weberite-type TaY₃O₇ [#20] was studied in r2SCAN (remark: without LO-TO splitting), where its highest phonon wavenumber at q = 0 (without LO–TO splitting) equals 893 cm^-1.